First-principles data

SrTiNiAs2 (I-4m2) was studied in DFT (PBEsol), where its elastic modulus C33 equals 86.34 GPa, its elastic modulus C44 equals 28.79 GPa, its VRH Poisson's ratio equals 0.306, its longitudinal sound velocity v_l (polycrystalline) equals 4.433 km/s, its transverse sound velocity v_t of the polycrystalline aggregate equals 2.342 km/s and its elastic Debye temperature θ_D equals 289.4 K.